First-principles data

- α-Sr$_{2}$VO$_{4}$ in I4/mmm, tetragonal, potassium on the strontium site (K$_\text{Sr}$), 1 of 10 replaced: DFT-r2SCAN D(E) averaged from about 0.4 eV below to about 0.4 eV above E$_{F}$ 0.251 states/eV per atom, spin polarisation of the electronic states near the Fermi level 88.52 %, total magnetic moment per cell 3.955 μ_B, maximum spin magnetic moment on a single atom 0.722 μ_B
- Y$_{6}$PdBi$_{2}$ in P31m, trigonal, neutral bismuth vacancy (V$_\text{Bi}$), 27-atom supercell: DFT-PBEsol D(E) averaged from about 0.4 eV below to about 0.4 eV above E$_{F}$ 1.302 states/eV per atom